Computed values

Calculations on Na2Cu2ZrS4 [C2/m, #12] with HSE06 yield a calculated E_g^dir of 0.73 eV. With r2SCAN+U, we obtain for Ce3Th2O10 [C2/m, #12] a heat of formation of -3.97 eV atom⁻¹. With r²SCAN, we obtain for K6Fe2Ge5As7 [Cm, #8] a heat of formation of -0.37 eV atom⁻¹. Calculations on Li3BeZn2As3 [P3m1] with r²SCAN yield a heat of formation of -0.58 eV atom⁻¹. With the learned potential PET-OMATPES, at its own relaxed structure and not DFT's, we obtain for CsMnVO4 [R-3m, #166] a MLIP-relaxed volume of 19.64 Å3/atom, a formation energy ΔE_f with structures relaxed and evaluated by a machine-learned interatomic potential of -2.384 eV atom⁻¹ and a ΔE_MLIP vs. competing phases (all phases MLIP-relaxed) of -20 meV atom⁻¹. With r2SCAN+rVV10, we obtain for CsZrBr3 [P-6m2, #187] a volume of 32.5 Å3/atom. Calculations on LuYFe3Co [R-3m] with r²SCAN yield a crystallographic density D_x of 8.51 g/cm3, an energy relative to the most stable decomposition products of 24 meV atom⁻¹, a cohesive energy per atom of 4.63 eV atom⁻¹ and an electronic density of states at the Fermi level N(E_F) of 0.28 per eV per atom. Calculations on Sr2Bi2Fe4O11 [Amm2, #38] with r²SCAN yield a net magnetization of 0.00 Bohr magnetons per atom. Calculations on Mn2TcO4 [Imma, #74] with r2SCAN+U yield a net magnetization of 1.00 Bohr magnetons per atom. Calculations on CrV7O8 [C2/m, #12] with r2SCAN+U yield a net magnetization of 0.00 Bohr magnetons per atom. With r²SCAN, we obtain for Gd3Au2In [P-3m1, #164] a volume of 24.7 Å3/atom. Calculations on NaLiMgSn [F-43m] with HSE06 yield a calculated energy band gap of 0.06 eV.